Calculated properties

AM05 run on Ag2In (#63) finished: calculated bandgap energy = 0.00 eV
HISS run on TiAl2 (#11) finished: calculated bandgap energy = 0.00 eV
LDA run on H3F2 (P1), at 6 GPa finished: calculated bandgap energy = 8.18 eV
HSE06 run on SnHfSi2O8 (#65) finished: calculated bandgap energy = 4.75 eV
DD-PBE0 run on Li2InGaTe4 (#82) finished: calculated bandgap energy = 2.49 eV
mTASK run on MgMn2O8 (#164) finished: calculated bandgap energy = 2.26 eV
MN12-SX run on 4H-metallic silver (#194), (0001) plane strained biaxially by +2% finished: calculated bandgap energy = 0.00 eV [lab value: unstrained Ag (Fm-3m): band gap 0 eV (a metal, no gap)]
SCAN0 run on CaMg2Bi2 (#164), (0001) plane strained biaxially by -1.5% finished: calculated bandgap energy = 1.93 eV
optB88-vdW run on Sc2InGaN4 (P3m1), +1.6% uniaxial strain along [0001] finished: calculated bandgap energy = 1.29 eV
r2SCAN run on TiSi2C3 (#156), under uniaxial strain of -3% in the [0001] direction finished: calculated bandgap energy = 1.61 eV
HISS run on Y2CuGa (#225) finished: calculated bandgap energy = 0.00 eV
DD-RSH-CAM run on AgInAt4 (#82) finished: calculated bandgap energy = 2.79 eV